DFT results

ordered Ba0.5Sr0.5Si2 in #216, lattice parameters set to BaSrAl4 values; r²SCAN+D3(BJ); calculated band gap: 0.34 eV
antifluorite dicalcium silicide, +4.5% strain applied along the [001] axis; hybrid DFT (HSE06); calculated band gap: 0.90 eV [expt.: unstrained Ca2Si (Pnma): band gap = 0.9 eV (298 K)]
ordered NiTe0.25S0.75 in #6; TM; calculated band gap: 0.00 eV
ordered CuGaSe0.5Te1.5 in #5; MS-B86bl; calculated band gap: 0.31 eV